Q: What does r2SCAN on HSE06 geometries give for a Si vacancy complexed with a P substitutional on Si in 4H-SiC (4H polytype, charge -2, spin 1/2, on the hexagonal site of Si and the quasi-cubic site of Si, about C1 symmetry, nucleus: C with 4 Si at 1.88 to 1.90 Å, 2.92 Å from the atom with the most spin) (remark: in a test radical the isotropic part was over 25% off the all-electron value)?
A: The carbon-13 contact hyperfine coupling is 19.4 MHz and the anisotropic ¹³C HFC A_aniso (A∥ = A_iso + 2A_aniso) is 5.90 MHz.